Computed values

When an Y$_\text{Zr}$ center in HfZrO$_4$ (P$\bar{1}$, no. 2) (atomically ordered alloy) is calculated with r2SCAN with HSE06 band edges + a polaron self-interaction correction (remark: a charge may not be stable; such peaks were too low in GaN; this method missed its lab check on levels), the emission peak if radiative (electron capture at charge 0) is 3.52 eV.
When a Ca$_\text{Si}$ center in 4H-SiC (substitutional site 2a, coordination number 4 with C ligands, mean bond length at the site 1.88 Å) is calculated with r2SCAN with HSE06 band edges (remark: such peaks were too low in GaN), the emission peak if radiative (hole capture at charge -2) is 1.45 eV.
When K on Al's site in alpha-Al2O3 (R-3c) is calculated with r2SCAN with HSE06 band edges + a polaron self-interaction correction (remark: such peaks were too low in GaN), the emission peak if radiative (electron capture at charge -1) is 3.58 eV.
When Ru on Mo's site in 2H-MoS2 (P63/mmc) is calculated with r2SCAN+rVV10 with HSE06 band edges (remark: such peaks were too low in GaN), the emission peak if radiative (electron capture at charge +1) is 0.77 eV.